DFT results

Q: What does DFT (r2SCAN) give for a dilute Ga impurity in MAX-phase Hf2SnN?
A: The Ga solution enthalpy is -0.60 eV, the ΔH_sol(Ga) at saturation is 0.24 eV and the misfit volume of Ga is -5.5 Å^3.

Task: estimate the r²SCAN+rVV10 result for Cu2HgSiSe4 in I-42m.
Answer: compression modulus 70 GPa

Q: What does r²SCAN+rVV10 give for ScPt6Sb in P4/mmm, no. 123?
A: The cell volume per atom is 16 Å³ per atom.

Task: estimate the DFT (r2SCAN) result for Sc2ZrAg2Cd in P4/mmm (remark: the magnetic order is undecided).
Answer: maximum local magnetic moment 0.68 μB, saturation magnetisation μ_0M_s 0.00 T, magnitude of the spin polarization at the Fermi level 0.00 % and FM stabilisation energy against the most favourable competing order 0.0 meV per magnetic atom

Task: estimate the the study of a defect (r²SCAN, against HSE06's band edges) result for Sc on Al's site in Al2CO in R-3m.
Answer: mid-gap defect formation energy in the most favourable chemical-potential limit -0.10 eV and formation energy of the defect on its preferred site (Fermi level at midgap, most favourable chemical potentials) -0.10 eV

Q: What does DFT (r2SCAN) give for Ca3In2O6 in Pmc2_1, no. 26?
A: The magnetic moment per atom is 0.0 μB/atom.

Task: estimate the hybrid DFT (HSE06) result for melilite-type Na2ZnV2O7.
Answer: calculated minimum direct energy gap 4.90 eV

Q: What does r²SCAN+rVV10 give for Ca2SbH in P4/nmm, no. 129?
A: The magnetic moment per atom is 0.0 μB/atom.

Q: What does DFT (r2SCAN) give for Lu8Ge3VO20 in P1?
A: The compression modulus is 82 GPa.

Q: What does RPBE give for the (112) surface of TaW2B4 in Immm?
A: The RPBE ΔE_ads(*O) is -0.87 eV, the ΔE_ads(CO) at the RPBE level is -1.47 eV and the DFT-RPBE adsorption energy of atomic oxygen minus that of CO is 0.60 eV.

Task: estimate the r²SCAN+rVV10 result for the (113) surface of NbW in Cmmm, no. 65.
Answer: surface energy γ 3.5 J m⁻²

Task: estimate the r²SCAN+rVV10 result for the (103) surface of La2O2Te in I4/mmm, no. 139.
Answer: depth of the conduction band minimum below the vacuum level in semilocal DFT 1.85 eV and semilocal ionisation potential IP = E_vac − E_V 4.35 eV